Computed values

DFT-r2SCAN predicts that an O atom (bonded to 2 In, 1 Ga and 1 Zn; 2.68 Å from the defect) at an O vacancy (charge 0; the missing O was bonded to 1 In, 1 Ga and 2 Zn; nearest metals Zn at 2.1 Å, Ga at 2.2 Å, In at 2.3 Å, Zn at 2.4 Å and Zn at 3.0 Å) in low-density a-InGaZnO4 (ρ = 4.75 g/cm³) (remark: not checked against measurements; a learned potential made the glass; with the core hole its sign may differ) has an initial-state O 1s binding-energy shift (relative to its element's mean in the defect-free film) of -0.04 eV and an initial-state O 1s binding-energy shift (relative to the same atom without the defect) of 0.21 eV.